First-principles data

A Br atom (bonded to Ta of the surface; one of 2 alike) of reacted Br2 (split into 2 × Br (on Ta)) on bare cubic TaN(100), distorted (coverage 0.65 per nm²) was studied in r²SCAN ΔSCF on r²SCAN+rVV10 geometries (remark: its lab check passed, but had no case like this; the thin slab distorts; the surface is metastable, as it has a lower form; the slab is probably too thin, so it may be 0.4 eV off; other products may be lower), where its Br 3d5/2 BE (vs. E$_F$, one-point calibration to experiment) equals 68.71 eV.
Within r2SCAN meta-GGA, N diffusion along the coincidence-site-lattice interface between Rh(111) and Ti(0001) (16:13 surface cells in registry, relative rotation 13.9°, titanium strained by 1.6% and 1.6%) (remark: this method missed its lab check; an idealized interface; the defect probably lies lower away from the interface; a lower state lies just beyond the searched zone) is found to have an energy penalty for interstitial occupancy by N relative to its most stable state there of 0.00 eV.
The band of the symmetric Ir-Si stretch of Si bonded to two C and two Ir (mixed with the skeletal bend at Si bonded to two C and two Ir; one mode per cell) at the reacting site after the step SiMe3* → SiMe2* + Me* (earlier: SiMe3(NMe2) dissociates at its bond to NMe2) on bare Ir(111) (1.0 nm² cell) was studied in rev-vdW-DF2 (remark: such values missed their lab check in r2SCAN+rVV10; the product may have lower forms), where its vibrational frequency in the harmonic approximation equals 331 cm^-1.
The band of the bend of OH bonded to Si (the higher in wavenumber of 2 such; 2 modes per cell) at the reacting site before the step O-H* + O-MoCl4* → (O)2MoCl3* + HCl (earlier: MoCl5 binds at O-H and loses Cl as HCl) on amorphous SiO$_2$ with 4.1 OH/nm² (slab model with a cell area of 1.5 nm²) was studied in r²SCAN+rVV10 (remark: such values missed their lab check in r2SCAN+rVV10; one small patch, and a learned potential made the glass), where its ω$_{harm}$ (lowest mode of the band) equals 877 cm^-1 and its ν̃_harm of the band's highest-wavenumber component equals 896 cm^-1.
[GeCl$_3$]- (solvent: water) (trigonal-pyramidal geometry, singlet state) was studied in B3LYP-D4/C-PCM with no outer waters, where its ZPE correction equals 6.9 kJ/mol and its coordination number of the Ge center equals 3.
the H$_3$PO$_4$-promoted aqueous hydrolysis of the Si-Si bond of Si(SiH$_3$)$_3$-SiH$_3$ (Si cluster model) (plus 3 explicit H2O, etchant conc. 1 M, proceeding associatively) was studied in r²SCAN-D4/SMD//B3LYP-D4 (remark: this method missed its lab check), where its Gibbs free energy of the reactant complex relative to the separated reactants at 25 °C equals 28.0 kJ/mol, its Gibbs free energy at 25 °C of adduct intermediate Int1 referenced to the infinitely separated reactants equals 153.2 kJ/mol, its G(TS2) − G(separated reactants) for the Si–Si bond-breaking step at 25 °C equals 164.9 kJ/mol, its free energy of intermediate 2, with the bond cleaved and a new group on the centre, relative to the isolated reactants at 25 °C equals 150.9 kJ/mol and its product-complex free energy at 25 °C, referenced to the free reactants equals -1.0 kJ/mol.
SiMe3(OMe) adsorbed on Si(111), with one H on each top Si atom (adsorbed as the whole molecule, 0.87 per square nanometre) was studied in RPA@PBEsol//r²SCAN+rVV10 (remark: not checked against measurements), where its E$_{ads}$ (negative for stable adsorption) equals -0.23 eV.
a gallium adatom on gold (100) was studied in r²SCAN+rVV10 (remark: this method missed its lab check on metal adatoms), where its atomic adsorption energy with respect to the isolated atom (negative means binding) equals -3.768 eV.
the reaction Ti(CH3)2Cp2(g) + 5 Al(CH3)3(g) + 17/2 H2(g) → Al3Ti(s) + 2 AlCp(g) + 17 CH4(g) was studied in rev-vdW-DF2 (remark: this method missed its lab check, putting depositions too far uphill), where its reaction energy from total electronic energies equals -9.66 eV, its ΔG at 200 °C with each gas at 1 bar equals -9.81 eV, its ΔG at 300 °C with each gas at 1 bar equals -10.11 eV and its ΔG at 400 °C with each gas at 1 bar equals -10.34 eV.
Within ωB97M-V/SMD//B3LYP-D4, the aqueous cleavage of the Ge-O bond of Ge(OH)3-OGe(OH)3 (a cluster model of GeO2) by H3PO4 (4 further explicit waters, etchant at 1 mol/L, associative path) (remark: this method missed its lab check) is found to have a Gibbs free energy of the reactant complex relative to the separated reactants at 25 °C of 9.4 kJ/mol, a G$_{rel}$ of the 1st TS (forming Ge–O bond, 25 °C, zero at separated reactants) of 34.2 kJ/mol, a Gibbs free energy at 25 °C of adduct intermediate Int1 referenced to the infinitely separated reactants of 18.4 kJ/mol, a relative Gibbs energy of TS2 (hydrogen transfer, 25 °C, separated reactants as zero) of 29.2 kJ/mol, a Gibbs free energy change from the separated reactants to the second intermediate, an adduct, at 25 °C of 23.9 kJ/mol and a G$_{rel}$ of the 3rd TS (Ge-O bond-breaking step, T = 25 °C, zero at isolated reactants) of 26.2 kJ/mol.
Within LAK on r²SCAN geometries, a Ga atom (with a share of the trapped electrons; neighbours O at 1.86, 1.87 and 1.91 Å; nearest metal In at 2.60 Å; 4.75 Å from the defect) at interstitial H (charge -1; as a hydroxyl; nearest metals In at 2.4 Å, Ga at 2.6 Å, In at 2.8 Å, Ga at 3.1 Å and Ga at 3.3 Å) in amorphous InGaO_x (In/Ga = 1/1) (remark: such values missed their lab check; a learned potential made the glass; metals trap two of the electrons, and in HSE06 such forms are almost never as stable as charge +1) is found to have a ⁷¹Ga quadrupole coupling constant (C_Q) of -10.2 MHz and a quadrupolar asymmetry of 0.51.
Within r2SCAN meta-GGA, interstitially incorporated La in amorphous Mo$_2$C (relaxed from the largest voids, site-averaged) (remark: a learned potential made the glass) is found to have a net atomic charge of La from Bader analysis, saddle point of the easiest hop of 1.00 e, a V$_B$(La) at the TS of the lowest-E$_a$ hop of 19.2 Å³, a μ(La) at the saddle point, lowest-barrier hop of 0 μ_B and a nearest-neighbor distance of La at the saddle point of the lowest-barrier hop of 2.55 Å.